Computed values

Q: What does DFT-r2SCAN give for Zr3RuRh2Ga3 (P-62m)?
A: The EFG tensor eigenvalue V_zz for Zr is -2.14 ×10²¹ V/m², the asymmetry parameter η of the Zr EFG tensor is 0.21, the magnitude of the Zr quadrupole coupling constant is 9.10 MHz, the highest Zr NQR frequency is 2.70 MHz, the EFG tensor eigenvalue V_zz for Ru is 16.6 ×10²¹ V/m² and the asymmetry parameter η of the Ru EFG tensor is 0.00.

Task: estimate the DFT-r2SCAN result for BaFe2AsN2 (P21/m).
Answer: EFG tensor eigenvalue V_zz for Ba -5.48 ×10²¹ V/m², asymmetry parameter η of the Ba EFG tensor 0.73, magnitude of the Ba quadrupole coupling constant 31.3 MHz, highest Ba NQR frequency 17.0 MHz, EFG tensor eigenvalue V_zz for Fe -4.99 ×10²¹ V/m² and asymmetry parameter η of the Fe EFG tensor 0.12

Task: estimate the r2SCAN+rVV10 result for CsLaCdBr6 (P-31c).
Answer: EFG tensor eigenvalue V_zz for Cs -2.05 ×10²¹ V/m², asymmetry parameter η of the Cs EFG tensor 0.00, magnitude of the Cs quadrupole coupling constant 0.170 MHz, highest Cs NQR frequency 0.036 MHz, EFG tensor eigenvalue V_zz for La 0.68 ×10²¹ V/m² and asymmetry parameter η of the La EFG tensor 0.00

Task: estimate the DFT-r2SCAN result for TiTa3Mn2 (P4/mmm).
Answer: EFG tensor eigenvalue V_zz for Ti 1.73 ×10²¹ V/m², asymmetry parameter η of the Ti EFG tensor 0.00, magnitude of the Ti quadrupole coupling constant 10.3 MHz, highest Ti NQR frequency 2.22 MHz, EFG tensor eigenvalue V_zz for Mn -0.85 ×10²¹ V/m² and asymmetry parameter η of the Mn EFG tensor 0.00

Task: estimate the DFT-r2SCAN result for Ba2In4Ga3Bi (P-4m2).
Answer: EFG tensor eigenvalue V_zz for Ba -1.78 ×10²¹ V/m², asymmetry parameter η of the Ba EFG tensor 0.86, magnitude of the Ba quadrupole coupling constant 10.2 MHz, highest Ba NQR frequency 5.69 MHz, EFG tensor eigenvalue V_zz for Bi -38.3 ×10²¹ V/m² and asymmetry parameter η of the Bi EFG tensor 0.00

Task: estimate the DFT-r2SCAN result for Sc6MoAs2 (P-62m).
Answer: EFG tensor eigenvalue V_zz for Mo 11.7 ×10²¹ V/m², asymmetry parameter η of the Mo EFG tensor 0.00, magnitude of the Mo quadrupole coupling constant 6.21 MHz, highest Mo NQR frequency 1.86 MHz, EFG tensor eigenvalue V_zz for As 1.10 ×10²¹ V/m² and asymmetry parameter η of the As EFG tensor 0.00

Q: What does DFT-r2SCAN give for Na6PdCl8 (Fm-3m)?
A: The EFG tensor eigenvalue V_zz for Na is 0.26 ×10²¹ V/m², the asymmetry parameter η of the Na EFG tensor is 0.53, the magnitude of the Na quadrupole coupling constant is 0.649 MHz, the highest Na NQR frequency is 0.340 MHz and the EFG tensor eigenvalue V_zz for Pd is 0.00 ×10²¹ V/m².

Q: What does r2SCAN+rVV10 give for La5InS4 (I4/m)?
A: The EFG tensor eigenvalue V_zz for In is 6.90 ×10²¹ V/m², the asymmetry parameter η of the In EFG tensor is 0.00, the magnitude of the In quadrupole coupling constant is 129 MHz, the highest In NQR frequency is 21.5 MHz, the EFG tensor eigenvalue V_zz for S is -0.67 ×10²¹ V/m² and the asymmetry parameter η of the S EFG tensor is 0.17.

Q: What does DFT-r2SCAN give for La3Au2N (Cmcm)?
A: The EFG tensor eigenvalue V_zz for N is -0.31 ×10²¹ V/m², the asymmetry parameter η of the N EFG tensor is 0.85, the magnitude of the N quadrupole coupling constant is 0.153 MHz and the highest N NQR frequency is 0.147 MHz.

Task: estimate the DFT-r2SCAN result for LaAlTeO6 (P-31c).
Answer: EFG tensor eigenvalue V_zz for La -12.6 ×10²¹ V/m², asymmetry parameter η of the La EFG tensor 0.00, magnitude of the La quadrupole coupling constant 62.6 MHz, highest La NQR frequency 13.4 MHz, EFG tensor eigenvalue V_zz for Al 0.32 ×10²¹ V/m² and asymmetry parameter η of the Al EFG tensor 0.00

Task: estimate the DFT-r2SCAN result for La2ZnSi3 (P-6m2).
Answer: EFG tensor eigenvalue V_zz for La 1.26 ×10²¹ V/m², asymmetry parameter η of the La EFG tensor 0.00, magnitude of the La quadrupole coupling constant 6.26 MHz, highest La NQR frequency 1.34 MHz, EFG tensor eigenvalue V_zz for Zn 5.30 ×10²¹ V/m² and asymmetry parameter η of the Zn EFG tensor 0.00

Q: What does DFT-r2SCAN give for Mg5Rh6Bi (Cmmm)?
A: The EFG tensor eigenvalue V_zz for Bi is 2.07 ×10²¹ V/m², the asymmetry parameter η of the Bi EFG tensor is 0.97, the magnitude of the Bi quadrupole coupling constant is 21.1 MHz and the highest Bi NQR frequency is 3.23 MHz.

Q: What does r2SCAN+rVV10 give for Cs3Ca2PaTe6 (C2/m)?
A: The EFG tensor eigenvalue V_zz for Ca is 0.31 ×10²¹ V/m², the asymmetry parameter η of the Ca EFG tensor is 0.56, the magnitude of the Ca quadrupole coupling constant is 0.309 MHz, the highest Ca NQR frequency is 0.064 MHz, the EFG tensor eigenvalue V_zz for Pa is 2.63 ×10²¹ V/m² and the asymmetry parameter η of the Pa EFG tensor is 0.57.

Task: estimate the DFT-r2SCAN result for Sc6Ge2SbTe3 (C2/m).
Answer: EFG tensor eigenvalue V_zz for Ge -0.77 ×10²¹ V/m², asymmetry parameter η of the Ge EFG tensor 0.88, magnitude of the Ge quadrupole coupling constant 3.64 MHz, highest Ge NQR frequency 0.566 MHz, EFG tensor eigenvalue V_zz for Sb 1.17 ×10²¹ V/m² and asymmetry parameter η of the Sb EFG tensor 0.33

Task: estimate the r2SCAN+rVV10 result for Na(NH3)I (P21/m).
Answer: EFG tensor eigenvalue V_zz for Na -1.75 ×10²¹ V/m², asymmetry parameter η of the Na EFG tensor 0.30, magnitude of the Na quadrupole coupling constant 4.39 MHz, highest Na NQR frequency 2.23 MHz, EFG tensor eigenvalue V_zz for N -7.68 ×10²¹ V/m² and asymmetry parameter η of the N EFG tensor 0.02

Q: What does DFT-r2SCAN give for NaCrP2S6 (P21/c)?
A: The EFG tensor eigenvalue V_zz for Na is 0.72 ×10²¹ V/m², the asymmetry parameter η of the Na EFG tensor is 0.81, the magnitude of the Na quadrupole coupling constant is 1.82 MHz, the highest Na NQR frequency is 1.00 MHz, the EFG tensor eigenvalue V_zz for Cr is 1.48 ×10²¹ V/m² and the asymmetry parameter η of the Cr EFG tensor is 0.88.